Simulation summary

the gas-phase oxidative addition Co(CO)3 + SiH4 → CoH(SiH3)(CO)3
functional: collision-limit rate theory on r2SCAN-D4//ωB97X-D3(BJ)
remark: the same calculation in ωB97M-V missed its lab check on rates; no saddle was found, and the real rate may be far lower; one step's saddle wasn't found in DFT; may be far slower at low pressure; the bond is only partly broken in the product
log10 of an upper limit on the rate constant (cm³ molecule⁻¹ s⁻¹) at 100 °C in the high-pressure limit: -9.4
log10 of an upper limit on the rate constant (cm³ molecule⁻¹ s⁻¹) at 200 °C in the high-pressure limit: -9.3
log10 of an upper limit on the rate constant (cm³ molecule⁻¹ s⁻¹) at 300 °C in the high-pressure limit: -9.3
log10 of an upper limit on the rate constant (cm³ molecule⁻¹ s⁻¹) at 400 °C in the high-pressure limit: -9.2

zinc-blende SiGe (F-43m), interstitial Ag, an ordered alloy, in the lowest form on its migration path
functional: HSE06
remark: not checked against measurements
one third of the trace of the isotropic elastic dipole tensor, Tr(P)/3, in the +1 charge state with the Fermi energy at the valence-band edge (positive if the defect expands the lattice): 8.8 eV

hydroxylated m-ZrO2(-111) with 4.5 bridging OH/nm², reaction O-H* + RuO4 → O-RuO3(OH)*, supercell area of 1.33 nm²
functional: HSE06-D3(BJ)//r2SCAN+rVV10
remark: r2SCAN+rVV10 missed its lab check on barriers
E_TS relative to the separated reactants: -0.20 eV

an isolated pair of neutral Cr and Fe atoms, lowest electronic state found, classical scattering by the repulsive part of the potential, Cr striking Fe at rest, by laboratory energy
functional: scalar-relativistic r2SCAN
remark: not checked against measurements
nuclear stopping cross-section ε_n at an incident energy of 193 eV: 273 eV Å²
nuclear stopping cross-section ε_n at an incident energy of 579 eV: 518 eV Å²
nuclear stopping cross-section ε_n at an incident energy of 1931 eV: 959 eV Å²
nuclear stopping cross-section ε_n at an incident energy of 5793 eV: 1510 eV Å²

silicon (Si) (Fd-3m), He_i at the (111) ESF, charge state 0
functional: r2SCAN (VASP)
remark: not checked against measurements
ΔE_seg (most stable site in or adjacent to the fault, < 0 if bound): -0.345 eV

germanium-I, vanadium at a substitutional site, defect conc. 1E20/cm3, q = -1, 2 unpaired e⁻, excl. free-carrier scattering
functional: PBEsol (partly with r2SCAN force constants) + T-matrix and Boltzmann transport
remark: the same calculation in r2SCAN missed its lab check on dopants that give free carriers; leaves out scattering by the defect's spin or reorientation; from a small supercell, whose images affect the defect strongly; the host's gap nearly or wholly closes in this functional
decrease in the lattice contribution to the thermal conductivity at 300 K: 40 %
added lattice thermal resistivity Δ(1/κ_L) at 300 K: 13 m K/kW

the gas-phase reaction Ti(NMe2)4 + H2O → Ti(NMe2)3(OH) + HNMe2
functional: transition-state theory on ωB97M-V//PBE0-D3(BJ)
remark: not checked against measurements; the barrier from the reactants' complex may be much higher
log10 of the rate per molecule in s⁻¹ at a co-reactant partial pressure of 100 Pa and 200 °C: 1.0
log10 of the rate per molecule in s⁻¹ at a co-reactant partial pressure of 100 Pa and 300 °C: 1.2
log10 of the rate per molecule in s⁻¹ at a co-reactant partial pressure of 100 Pa and 400 °C: 1.4

tantalum (Ta) (Im-3m), step edge parallel to [1-11] between (110) terraces, unreconstructed, monatomic step, from vicinal (3 2 -1), terrace width 6.7 Å
functional: r2SCAN+rVV10 on rescaled PBEsol geometries
remark: this method missed its lab check; run without spin, though a magnetic state lies lower
step energy per repeat unit along the edge: 565 meV
step energy per unit length: 197.5 meV/Å

Ni-site Ru at the [1-10] symmetric tilt Σ3 (112) grain boundary in CsCl-type NiAl, 1 solute atom per 0.80 nm²
functional: r2SCAN
remark: not checked against measurements
Δ(2γ_int) per solute atom in the Rice-Wang model, solute in the as-cleaved position (negative = embrittling): 0.58 eV
segregation-induced change in ideal work of fracture per unit area, solute staying at its as-cleaved site: 0.12 J m⁻²
ΔE_seg,surf vs substitutional site in bulk NiAl, as-cleaved solute position, negative if bound: 0.47 eV

a-In–Ga–Zn–O with cation ratio In:Ga:Zn = 5:1:3, O atom (bonded to 3 In at 2.11 to 2.21 Å), defect-free, melt-quenched sample 1
functional: HSE06 on r2SCAN geometries
remark: such values missed their lab check; a learned potential made the glass
C_Q(¹⁷O): -3.71 MHz

amorphous ternary oxide containing gallium and zinc in a mole ratio of 2 to 1, Zn atom (neighbours O at 1.94, 1.95 and 2.00 Å; nearest metal Ga at 2.94 Å; 2.58 Å from the defect) at an O vacancy (charge +1; the missing O was bonded to 2 Ga and 2 Zn; nearest metals Ga at 2.2 Å, Ga at 2.3 Å, Zn at 2.4 Å, Zn at 2.6 Å and Ga at 3.5 Å)
functional: r2SCAN
remark: not checked against measurements; a learned potential made the glass; the isotropic part lacks core polarization; this form is never the stable one in HSE06
isotropic value of the ⁶⁷Zn hyperfine A tensor: 80.6 MHz
smallest-magnitude principal value of the ⁶⁷Zn hyperfine tensor: 73.8 MHz
intermediate-magnitude principal value of the ⁶⁷Zn hyperfine tensor: 76.1 MHz
⁶⁷Zn hyperfine principal value (largest in magnitude): 92.0 MHz

a-In–Ga–Zn–O with cation ratio In:Ga:Zn = 2:2:1, In atom (bonded to 6 O; 3.23 Å from the defect) at interstitial H (charge -1; as H on metal; nearest metals Zn at 1.8 Å, In at 1.8 Å, Ga at 2.5 Å, Ga at 3.1 Å and In at 3.2 Å)
functional: r2SCAN
remark: such values missed their lab check, which had only other elements; a learned potential made the glass; usually not the lowest form at this charge
¹¹⁵In quadrupolar coupling constant C_Q: -377 MHz
electric-field-gradient (EFG) asymmetry η: 0.73

the aqueous equilibrium C3H8NO3⁺ ⇌ C3H7NO3 + H⁺, ligand, in any protonation state: L-serinate
functional: LC-ωPBE-D3(BJ)/SMD//B3LYP-D4 with no outer waters and a literature proton hydration energy
remark: the same calculation in ωB97M-V/SMD missed its lab check; the method's mean absolute error on like measurements is 3.8 log units
pKa (25 °C): 2.4

amorphous Al2O3 surface with OH at an areal density of 7.2 nm⁻², Cl atom (no bond to the surface; accepting 2 H bonds from O) of reacted Si(nPr)Cl3 (split into C3H7Cl2Si (on O) and Cl (with no bond to the surface)), coverage 0.90 × 10¹⁴ cm⁻²
functional: HSE06 ΔSCF on r2SCAN+rVV10 geometries
remark: not checked against measurements; one small patch, and a learned potential made the glass; the surface is metastable, as it has a lower form; other products may be lower
core-level Cl 2p3/2 binding-energy shift (relative to Cl bonded to Si in gaseous Si(nPr)Cl3): -3.28 eV

gas-phase dissociation Ti(OMe)2 → Ti(OMe) + OCH3
functional: ωB97M-V//ωB97X-D3(BJ)
remark: not checked against measurements; unsure, as CCSD(T) disagrees; a ground state's spin is unsure
bond strength (BDE, 0 K): 4.88 eV

clean Pt(111), reaction SiMe3(NMe2) → C5H14NSi* + H* (by C-H scission; SiMe3(NMe2) = (dimethylamino)trimethylsilane), lateral cell area 1.07 nm², under 10 Pa of gas
functional: transition-state theory on rev-vdW-DF2//r2SCAN+rVV10
remark: this method missed its lab check on sticking probabilities; assumes that the H is carried off; its electronic state is in doubt
base-10 logarithm of the per-site net rate in s⁻¹ at 150 °C, assuming no competing reactions: 4.2
base-10 logarithm of the per-site net rate in s⁻¹ at 250 °C, assuming no competing reactions: 3.4
base-10 logarithm of the per-site net rate in s⁻¹ at 350 °C, assuming no competing reactions: 2.4
base-10 logarithm of the per-site net rate in s⁻¹ at 450 °C, assuming no competing reactions: 1.7